Simulation summary

gas-phase formation of Nb(HCOO)(CH3)3Cl and HCl from Nb(CH3)3Cl2 and HCOOH by protonolysis by ωB97M-V//ωB97X-D3(BJ) -> Eckart tunneling correction factor for the highest transition state at 100 °C 1, Eckart tunneling correction factor for the highest transition state at 200 °C 1, Eckart tunneling correction factor for the highest transition state at 300 °C 1, Eckart tunneling correction factor for the highest transition state at 400 °C 1
the gas-phase ligand exchange Sc(MeCp)3 + Al(CH3)3 → Sc(MeCp)2(CH3) + Al(MeCp)(CH3)2 by ωB97M-V//ωB97X-D3(BJ) -> Eckart tunneling correction factor for the highest transition state at 100 °C 1, Eckart tunneling correction factor for the highest transition state at 200 °C 1, Eckart tunneling correction factor for the highest transition state at 300 °C 1, Eckart tunneling correction factor for the highest transition state at 400 °C 1
metathesis reaction NbI5 + TiCl4 → NbClI4 + TiCl3I in the gas phase by ωB97M-V//ωB97X-D3(BJ) -> Eckart tunneling correction factor for the highest transition state at 100 °C 1, Eckart tunneling correction factor for the highest transition state at 200 °C 1, Eckart tunneling correction factor for the highest transition state at 300 °C 1, Eckart tunneling correction factor for the highest transition state at 400 °C 1
gas-phase formation of Mo(HCOO)F4 and HF from MoF5 and HCOOH by protonolysis by ωB97M-V//ωB97X-D3(BJ) -> Eckart tunneling correction factor for the highest transition state at 100 °C 1, Eckart tunneling correction factor for the highest transition state at 200 °C 1, Eckart tunneling correction factor for the highest transition state at 300 °C 1, Eckart tunneling correction factor for the highest transition state at 400 °C 1
Mo(CH2CHCH2)4 + SiH3N(CH3)2 → Mo(CH2CHCH2)3(N(CH3)2) + SiH3CH2CHCH2 ligand-transfer reaction in the gas phase by ωB97M-V//ωB97X-D3(BJ) -> Eckart tunneling correction factor for the highest transition state at 100 °C 1, Eckart tunneling correction factor for the highest transition state at 200 °C 1, Eckart tunneling correction factor for the highest transition state at 300 °C 1, Eckart tunneling correction factor for the highest transition state at 400 °C 1
bimolecular gas-phase abstraction step CH3 + IrCl(CO)3 → CH3Cl + Ir(CO)3 by ωB97M-V//ωB97X-D3(BJ) -> Eckart tunneling correction factor for the highest transition state at 100 °C 1.2, Eckart tunneling correction factor for the highest transition state at 200 °C 1.1, Eckart tunneling correction factor for the highest transition state at 300 °C 1.1, Eckart tunneling correction factor for the highest transition state at 400 °C 1.1
gas-phase ligand exchange Co(Me-amd)2 + BH3 → CoH(Me-amd) + BH2N(C(CH3)(NCH3))(CH3), Me-amd: N,N'-dimethylacetamidinate by ωB97M-V//ωB97X-D3(BJ) -> Eckart tunneling correction factor for the highest transition state at 100 °C 1, Eckart tunneling correction factor for the highest transition state at 200 °C 1, Eckart tunneling correction factor for the highest transition state at 300 °C 1, Eckart tunneling correction factor for the highest transition state at 400 °C 1
the gas-phase abstraction Ga(C2H5)3 + Cl → Ga(CH3CH)(C2H5)2 + HCl by ωB97M-V//ωB97X-D3(BJ) -> Eckart tunneling correction factor for the highest transition state at 100 °C 1, Eckart tunneling correction factor for the highest transition state at 200 °C 1, Eckart tunneling correction factor for the highest transition state at 300 °C 1, Eckart tunneling correction factor for the highest transition state at 400 °C 1
gas-phase formation of Pt(HCOO)(CH3)(CO)2 and CH4 from Pt(CH3)2(CO)2 and HCOOH by protonolysis by ωB97M-V//ωB97X-D3(BJ) -> Eckart tunneling correction factor for the highest transition state at 100 °C 1.4, Eckart tunneling correction factor for the highest transition state at 200 °C 1.2, Eckart tunneling correction factor for the highest transition state at 300 °C 1.1, Eckart tunneling correction factor for the highest transition state at 400 °C 1.1
insertion Ti(CH3)Cl3(g) + SiCl2(g) → Ti(SiCl2CH3)Cl3(g) by ωB97M-V//ωB97X-D3(BJ) -> Eckart tunneling correction factor for the highest transition state at 100 °C 1, Eckart tunneling correction factor for the highest transition state at 200 °C 1, Eckart tunneling correction factor for the highest transition state at 300 °C 1, Eckart tunneling correction factor for the highest transition state at 400 °C 1